Simulation summary

monoclinic O2Zr (P2_1/c, #14), Zn substituting for Zr, q = -2, without phonon-carrier scattering, orientational average / HSE06 (partly with r2SCAN force constants) + T-matrix and Boltzmann transport (remark: the same calculation in r2SCAN missed its lab check on dopants that give free carriers; the defect's scattering is probably a little low; the host's anharmonic force constants fit less well than usual) / lattice thermal conductivity at 300 K (1e17 defects/cm³): 11.1 W/(m K) / lattice thermal conductivity at 300 K (1e18 defects/cm³): 11.1 W/(m K) / lattice thermal conductivity at 300 K (1e19 defects/cm³): 10.7 W/(m K) / lattice thermal conductivity at 300 K (1e20 defects/cm³): 8.77 W/(m K) / lattice thermal conductivity at 300 K (1e21 defects/cm³): 4.79 W/(m K)
interstitial O near the interface of amorphous HfO2 on amorphous In3GaZn2O8, 1.8 Å into the amorphous In3GaZn2O8 from interface 1, bonded to 1 Hf + 1 O at charge +2, bonded to 1 Hf + 2 Zn at charge -2 / DFT-HSE06 (remark: one site in one model; a metastable level; the glass itself may hold the carrier; its depth differs with its charge; this method missed its lab check) / transition level above valence band of amorphous In3GaZn2O8 (+2/+1): 0.55 eV / transition level below conduction band of amorphous In3GaZn2O8 (+2/+1): 1.71 eV / transition level above valence band of amorphous HfO2 (+2/+1): 0.89 eV / transition level below conduction band of amorphous HfO2 (+2/+1): 4.66 eV / transition level above valence band of amorphous In3GaZn2O8 (+1/0): 0.49 eV / transition level below conduction band of amorphous In3GaZn2O8 (+1/0): 1.77 eV